Calculated properties

Pd3Mg2Ba [P6/mmm]; r2SCAN meta-GGA; volume per atom: 20.7 Å^3/atom
BiLi2KCl6 [R-3]; r²SCAN+rVV10; nearest-neighbour bond length d(Li–Cl): 2.52 angstrom; nearest-neighbour bond length d(Bi–Cl): 2.71 angstrom; nearest-neighbour bond length d(K–Cl): 3.11 angstrom
LaBrClF [R3m]; r²SCAN+rVV10; volume per atom: 25.3 Å^3/atom
AcCeTl2S4 [P2/m]; r²SCAN+rVV10; mean net atomic charge of Tl from Bader analysis: 0.59 e; mean net atomic charge of Ce from Bader analysis: 1.88 e; mean net atomic charge of Ac from Bader analysis: 2.05 e; mean net atomic charge of S from Bader analysis: -1.28 e
MgCoSn2V3(PO4)6 [P1]; r²SCAN+U; unsigned on-site spin magnetic moment (Co, w/ SOC): 2.62 Bohr magnetons; total spin moment M_spin with spin–orbit coupling (SOC): 2.00 μB per formula unit
Ba2ScNbS6 [R-3m]; r2SCAN meta-GGA; in-plane (ab) hole effective mass: 0.62 mₑ; c-axis hole mass m_h,c: 1.5 mₑ
Bi4CuPd15 [P4/mmm]; r2SCAN meta-GGA; bare plasma frequency ω_pl: 2.28 eV; RMS Fermi velocity: 3.36 ×10⁵ m/s; ρλ: 36.4 ×10⁻¹⁶ Ω m²; minimum unscreened plasma frequency: 1.73 eV; Drude plasma energy (maximum over directions): 2.51 eV; best-axis ρλ: 30.2 ×10⁻¹⁶ Ω m²
Bi2VZr6 [P-62m]; r2SCAN meta-GGA; product of resistivity and electron mean free path along the least favourable axis: 50.9 ×10⁻¹⁶ Ω m²